vdW-DF-C09 predicts that a nanosheet of LiCrBr₄ (#10) (3 ML) has an ionization energy of 5.98 eV.

GGA-PBEsol gives Cs2Y2S3Te (P3m1) a lowest optical phonon at the zone centre (negative if imaginary) of 39.54 cm⁻¹.

r²SCAN gives a (110) slab of Hf₃ZrPd₂ (#99) (film thickness 4.6 Å) a calculated band gap of 0.00 eV.

HSE predicts that a (110) slab of ScAg₈ (#139) (film thickness 18.3 Å) has a work function of 4.07 eV.

GGA-PBEsol gives Li substituting for Hg in Mg2HgZnTe4 (P-4m2) (1 in 4) (remark: doubtful) a net spin moment of the cell of 0.201 μB and a largest spin moment on one atom of 0.023 μB.

HSE predicts that a neutral Sr interstitial in SrPtAl2Si (I4mm) (25-atom cell) has a density of states within about 0.4 eV of the Fermi level of 0.261 states/eV per atom.

GGA-PBEsol predicts that Ti substituting for Sc (site 1 of 3) in YSc3Cu4 (P4/mmm) (1 in 12) has a density of states within about 0.4 eV of the Fermi level of 0.875 states/eV per atom.

GGA-PBEsol predicts that Co₂Ni₃ (#139) has a lattice constant a of 2.436 Å, a lattice constant c of 17.52 Å, a density of 9.389 g/cm³, a mean distance to the nearest neighbour of 2.436 Å and a shortest distance between two atoms of 2.435 Å. When Co0.4Ni0.6 (alloy, Fm-3m) is measured, the density is 9 g/cm³ (film, electrodeposited).

HISS predicts that a film, in (100) orientation, of Sc₃SiSe (≈15-Å-thick layer with the outermost Sc substituted by Fe, indices in the ordered crystal's lattice basis) has a calculated band gap of 0.00 eV.

GGA-PBEsol gives Mg₃RhAg₂ (#164) a bulk modulus of 89 GPa.

GAM predicts that a (11-20) slab of PtAu₂ (#164) (film thickness 5.7 Å) (remark: doubtful: it includes the strain energy of another functional's geometry) has a surface energy of 1.07 J/m2.

r²SCAN gives the neutral Al_Ga defect (site 2 of 4) in Ga₄Al₂As₅Sb (#1) (24-site supercell) a mean outward shift of the defect site's first shell of neighbours of -0.003 Å and a largest shift of a host atom of 0.007 Å.

HSE gives a (110) slab of MnNi₂Zn (#225) (film thickness 4.0 Å) (remark: doubtful: it includes the strain energy of another functional's geometry) a surface energy of 1.62 J/m2.

DFT-LDA predicts that Ga₂SeS (#166) has a calculated widest gap near the Fermi level of 0.812 eV and a calculated gap between filled and empty levels of 0.812 eV.

r²SCAN gives a film, in (11-20) orientation, of FrLuS₂ (≈8-Å-thick layer with the outermost Fr substituted by Cs, indices in the ordered crystal's lattice basis) an electron affinity of 1.61 eV.

DFT-LDA predicts that the Mo_Al defect in AlN (#225) (1 in every 27 substituted) (remark: doubtful: it includes the strain energy of another functional's geometry) has a substitution energy of 4.75 eV.